Computed values

crystal & symmetry & case & functional & remark & work function φ [eV] \\
\hline
monoclinic Sn3AsTe2 (001) surface & C2/m, no. 12 & t_film = 13.1 Å & GGA-PBEsol & - & 4.6 \\
orthorhombic Hf3TiIn (110) surface & Cmcm, no. 63 & t_film = 8.1 Å & r2SCAN+SOC & - & 3.9 \\
tetragonal Nb3Ru4Cu (100) surface & I4/mmm, no. 139 & t_film = 6.6 Å & r²SCAN & - & 4.7 \\
tetragonal TaPdZn2 (110) surface & P4/mmm, no. 123 & t_film = 6.1 Å & r²SCAN & doubtful: the k-mesh, or the interpolation on it, may be too coarse & 4.5 \\